AuNiPdTi(1 0 0) surface [I-4m2, #119], 11.5 Å film | optB86b-vdW | theoretical band gap: 0.0 eV
ordered AlP0.5As0.5(1 0 0) surface [Pmn21, #31], 3.9 Å film | HSE06 hybrid DFT | theoretical band gap: 2.9 eV
NaAcTe2 [R-3m], (11-20) surface, 7.1 Å film | HSE06 hybrid DFT | theoretical band gap: 1.8 eV
F6Mn2Sn [P-31m, #162] | DFT (PBEsol) | theoretical band gap: 1.9 eV
Cu2GaNi3(1 0 0) surface [Cmmm, #65], 11.0 Å film | HSE06 hybrid DFT | theoretical band gap: 0.0 eV
LaO2Y(11-20) surface [R-3m, #166], 13.4 Å film | HSE12s | theoretical band gap: 0.0 eV
MoPt2-type Pt2W | mTASK | theoretical band gap: 0.0 eV
InAlBP3 [P3m1], (11-20) surface, 3.7 Å film | GW (G₀W₀@r²SCAN) | theoretical band gap: 3.1 eV
BaIrO5 [P-1, #2] | r²SCAN+D3(BJ) | theoretical band gap: 0.0 eV
SeTeTlY(11-20) surface [P-6m2, #187], 10.5 Å film | DFT (PBEsol) | theoretical band gap: 1.2 eV
Nb3Ru5Ti2 [C2/m, #12] | HSE06 hybrid DFT | theoretical band gap: 0.0 eV
MgN2Zr(1 0 1) surface [I41/amd, #141], 12.0 Å film | DFT-LDA | theoretical band gap: 1.2 eV
AgAlO2, thin (100)-oriented layer, about 11 Å thick, with Cu for the outermost Ag | HSE12+SOC | theoretical band gap: 1.9 eV
AsB2P [I-42d, #122] | HISS | theoretical band gap: 2.2 eV
La2OsRhSi4 [Pm] | DFT (PBEsol) | theoretical band gap: 0.0 eV
NbTa2W13 [Amm2, #38] | DFT (PBEsol) | theoretical band gap: 0.0 eV